When P substituting for C (site 1 of 2) in Nb4AlC3 (P63/mmc) (16.7% P) is calculated with LDA, the density of states N(E) averaged over approximately EF ± 0.4 eV is 0.421 states/eV per atom. We ran r2SCAN+D3(BJ) on trigonal tin titanium selenide SnTi2Se6 (P-31m, no. 162) and found that its density of states N(E) averaged over approximately EF ± 0.4 eV is 0.262 states/eV per atom, its G_VRH is 19.77 GPa, its Young's modulus E in the Hill approximation is 50.25 GPa, its elastic stiffness constant C11 is 102.6 GPa, its elastic stiffness constant C12 is 36.20 GPa and its elastic stiffness constant C13 is 18.03 GPa. We ran PBEsol on the neutral C_i defect in tetragonal intermetallic Sc4Ni5Zn (P4/mmm, no. 123) (calculated in a cell of 40 atoms) (remark: doubtful: the cells may differ in a second way, such as a distortion that only some of them made, so their differences needn't come from the stated change) and found that its density of states N(E) averaged over approximately EF ± 0.4 eV is 0.584 states/eV per atom. When hexagonal Ti4SiN3 (P6_3/mmc, no. 194) is calculated with r2SCAN, the density of states N(E) averaged over approximately EF ± 0.4 eV is 0.465 states/eV per atom. When the Hf_Zr defect (site 1 of 2) in monoclinic zirconium nitride Zr3N2 (C2/m, no. 12) (1-in-21 replacement) is calculated with HSE06, the density of states N(E) averaged over approximately EF ± 0.4 eV is 0.327 states/eV per atom. We ran HSE06 on monoclinic barium molybdenum tungsten selenide BaMoW2Se3 (P2_1/m, no. 11) and found that its density of states N(E) averaged over approximately EF ± 0.4 eV is 0.246 states/eV per atom. When the neutral V_Ru defect in tetragonal intermetallic Ti2Ru (P4/mmm, no. 123) (calculated in a cell of 24 atoms) is calculated with vdW-DF3-opt1, the density of states N(E) averaged over approximately EF ± 0.4 eV is 0.983 states/eV per atom. We ran rVV10 on a neutral Se vacancy (site 1 of 6) in Hf4SSe6Te (P3m1) (36-atom cell) and found that its density of states N(E) averaged over approximately EF ± 0.4 eV is 0.330 states/eV per atom. When triclinic indium mercury telluride In2HgTe2 (P-1, no. 2) is calculated with r2SCAN, the density of states N(E) averaged over approximately EF ± 0.4 eV is 0.340 states/eV per atom. When the Pb_Mg defect in orthorhombic intermetallic CaMg2Ir (Cmcm, no. 63) (1-in-16 replacement) is calculated with r2SCAN+SOC, the density of states N(E) averaged over approximately EF ± 0.4 eV is 0.457 states/eV per atom. When the Zn_Pd defect (site 1 of 4) in tetragonal tantalum palladium antimonide TaPd9Sb2 (P4/mmm, no. 123) (dopant: Zn, 11.1%) is calculated with LDA, the density of states N(E) averaged over approximately EF ± 0.4 eV is 0.833 states/eV per atom. We ran PBEsol on the Sn_Bi defect in monoclinic Y4GeBiSe2 (P2/m, no. 10) (1-in-4 replacement) and found that its density of states N(E) averaged over approximately EF ± 0.4 eV is 0.269 states/eV per atom. We ran HSE06 on Ga substituting for Si in YAuSi (P63/mmc) (1 in 8) and found that its density of states N(E) averaged over approximately EF ± 0.4 eV is 0.298 states/eV per atom. We ran PBEsol+SOC on trigonal barium lanthanum iron oxide Ba3LaFe2O9 (P-3m1, no. 164) and found that its density of states N(E) averaged over approximately EF ± 0.4 eV is 0.345 states/eV per atom, its maximum spin magnetic moment on a single atom is 2.151 μ_B and its maximum on-site orbital magnetic moment (absolute value) is 0.016 μ_B. We ran HSE06 on rock-salt TiN (Fm-3m) and found that its density of states N(E) averaged over approximately EF ± 0.4 eV is 0.312 states/eV per atom. When a neutral Ti vacancy (15-fold site) in Ti3AlO (Cmcm) (30-atom cell) is calculated with PBEsol, the density of states N(E) averaged over approximately EF ± 0.4 eV is 0.634 states/eV per atom.